{"formula": "Sm2SeO6", "sg": "P21/c", "xc": "DFT (r2SCAN)", "hole mass (along b) [m_e]": 2.1, "hole mass (at 8° from c) [m_e]": 12, "hole mass (at 8° from the normal to the bc plane) [m_e]": 39}
{"formula": "monoclinic La₃Ni₂Au₄", "sg": "C2/m", "xc": "DFT (r2SCAN)", "nearest neighbours (Ni–Au) [Å]": 2.53, "nearest neighbours (La–Ni) [Å]": 3.12, "nearest neighbours (La–Au) [Å]": 3.16}
{"formula": "CrPd5P", "sg": "P4/mmm", "xc": "DFT (r2SCAN)", "bulk modulus [GPa]": 171}
{"formula": "Na3TlCl4", "sg": "Pmmm", "xc": "hybrid DFT (HSE06)", "calculated least direct gap [eV]": 3.85, "calculated band gap with spin-orbit coupling [eV]": 3.45, "calculated least direct gap with spin-orbit coupling [eV]": 3.60}
{"formula": "monoclinic CuAuTeSe₃", "sg": "P2₁/m", "xc": "DFT (r2SCAN)", "reflectance (450 nm) [%]": 44, "reflectance (550 nm) [%]": 47, "reflectance (633 nm) [%]": 46, "reflectance (650 nm) [%]": 46}
{"formula": "triclinic Cs₂SnP₄O₁₃", "sg": "P-1", "xc": "DFT (r2SCAN)", "energy above hull [meV/atom]": 0.0, "cohesive energy [eV/atom]": 5.11, "density [g/cm³]": 3.64, "formation energy with spin-orbit coupling [eV/atom]": -2.350}
{"formula": "tetragonal TiNbMoGa", "sg": "P4mm", "xc": "DFT (r2SCAN)", "quadrupole coupling size (Nb) [MHz]": 10.9, "highest NQR line (Nb) [MHz]": 1.82, "field gradient Vzz (Mo) [×10²¹ V/m²]": 5.64, "field gradient's asymmetry (Mo)": 0.00, "quadrupole coupling size (Mo) [MHz]": 3.00, "highest NQR line (Mo) [MHz]": 0.899}
{"formula": "hexagonal LiBaAs", "sg": "P-6m2", "xc": "r²SCAN+rVV10", "mean Bader charge (Li) [e]": 0.85, "mean Bader charge (Ba) [e]": 1.26, "mean Bader charge (As) [e]": -2.10}
{"formula": "monoclinic Na₃PrY₂Te₆", "sg": "C2/m", "xc": "r²SCAN+rVV10", "formation energy [eV/atom]": -1.6}
{"formula": "rhombohedral Bi₂AsSe", "sg": "R-3m", "xc": "r²SCAN+rVV10", "width of hyperbolic range [eV]": 0.00, "mean interband ε2 from 800 to 2500 nm": 46}
{"formula": "hcp rhenium", "xc": "DFT (r2SCAN)", "bulk modulus [GPa]": 388, "measured": "bulk modulus 368 GPa"}
{"formula": "SrCaZn2Si2", "sg": "P-3m1", "xc": "DFT (r2SCAN)", "field gradient Vzz (Sr) [×10²¹ V/m²]": -1.46, "field gradient's asymmetry (Sr)": 0.00, "quadrupole coupling size (Sr) [MHz]": 10.8, "highest NQR line (Sr) [MHz]": 1.79, "field gradient Vzz (Ca) [×10²¹ V/m²]": -0.17, "field gradient's asymmetry (Ca)": 0.00}
{"formula": "triclinic CsSbH₂Cl₈", "sg": "P-1", "xc": "r²SCAN+rVV10", "electrons per atom (filled shells, Cs 5p)": 6.0, "band centre from the valence band top (filled shells, Cs 5p) [eV]": -5.73, "electrons per atom (filled shells, Sb 5s)": 1.3, "band centre from the valence band top (filled shells, Sb 5s) [eV]": -10.03, "electrons per atom (filled shells, Sb 5p)": 2.2, "electrons per atom (filled shells, H 1s)": 0.4}
{"formula": "trigonal YCr(PO₄)₂", "sg": "P-3m1", "xc": "r²SCAN+U", "electron effective mass [m_e]": 6.90}
{"formula": "tetragonal HoPd₂Si₂", "sg": "I4/mmm", "xc": "DFT (r2SCAN)", "elastic constant (C11) [GPa]": 213, "elastic constant (C12) [GPa]": 78.5, "elastic constant (C13) [GPa]": 125, "elastic constant (C33) [GPa]": 234, "elastic constant (C44) [GPa]": 70.1, "elastic constant (C66) [GPa]": 47.2}
{"formula": "TlCeO(PO4)", "sg": "C2/c", "xc": "r²SCAN shifted to the HSE06 gap", "onset of direct absorption at 1 per μm [eV]": 3.16, "calculated onset above band gap [eV]": 0.16, "onset of direct absorption at 10 per μm [eV]": 3.36, "direct absorption at 589 nm [per μm]": 0.00, "efficiency of an ideal solar cell 0.5 μm thick by direct absorption [%]": 3.0}
{"formula": "orthorhombic C₁₀H₁₀Br₂CdN₂", "sg": "Pnnm", "xc": "r²SCAN+rVV10", "nearest neighbours (H–C) [Å]": 1.08, "nearest neighbours (N–C) [Å]": 1.34, "nearest neighbours (N–Cd) [Å]": 2.32, "nearest neighbours (Cd–Br) [Å]": 2.80}
{"formula": "rhombohedral NiPt₃", "sg": "R-3m", "xc": "hybrid DFT (HSE06)", "calculated band gap [eV]": 0.0}
{"formula": "La2AuS4", "sg": "P21/c", "xc": "DFT (r2SCAN)", "electrons per atom (filled shells, La 5d)": 1.8, "electrons per atom (filled shells, La 4f)": 0.2, "band centre from the valence band top (filled shells, La 4f) [eV]": -1.52, "electrons per atom (filled shells, Au 5d)": 9.5, "band centre from the valence band top (filled shells, Au 5d) [eV]": -3.38, "electrons per atom (filled shells, S 3p)": 4.6}
{"formula": "monoclinic La₂MgVO₆", "sg": "P2₁/c", "xc": "r²SCAN+U shifted to the HSE06 gap", "refractive index at 589 nm (at 4° from b)": 2.13, "refractive index at 589 nm (at 11° from a)": 2.15, "refractive index at 589 nm (at 25° from c)": 2.24}
{"formula": "RbLiLa2Te4", "sg": "Cmcm", "xc": "r²SCAN+rVV10", "mean Bader basin volume (Rb) [Å³]": 29.8, "mean Bader basin volume (Li) [Å³]": 3.9, "mean Bader basin volume (La) [Å³]": 23.9, "mean Bader basin volume (Te) [Å³]": 52.3}
{"formula": "cubic Ti₆InSb", "sg": "Pm-3", "xc": "DFT (r2SCAN)", "sizes of spin moments (with spin-orbit coupling, Ti) [μB]": 0.80, "net spin moment (with spin-orbit coupling) [μB per formula unit]": 6.78}
{"formula": "hexagonal Hf₄SnC₂S", "sg": "P-6m2", "xc": "DFT (r2SCAN)", "plasma frequency [eV]": 3.98, "rms Fermi velocity [×10⁵ m/s]": 5.61, "resistivity times mean free path [×10⁻¹⁶ Ω m²]": 18.1, "lowest plasma frequency [eV]": 2.44, "highest plasma frequency [eV]": 4.56, "resistivity times mean free path along best axis [×10⁻¹⁶ Ω m²]": 14.3}
{"formula": "orthorhombic Rb₂KLiTe₂", "sg": "Ibam", "xc": "hybrid DFT (HSE06)", "calculated band gap [eV]": 2.9}